Simulation summary

KMnOsO₆ (P312) / r2SCAN / K 3p electron count per atom (filled states) 6.0 / potassium 3p band centre (filled states only, valence band top at zero) -11.93 eV / Mn 3d electron count per atom (filled states) 4.8 / manganese 3d band centre (filled states only, valence band top at zero) -3.92 eV / Os 5d electron count per atom (filled states) 4.8 / osmium 5d band centre (filled states only, valence band top at zero) -6.03 eV